Computed values

1. CaMg₃(CO₃)₄ (space group No. 155): r²SCAN net magnetic moment 0.00 μB/atom
2. Mn₄O(PO₄)₂ (space group No. 14): r²SCAN+U net magnetic moment 0.00 μB/atom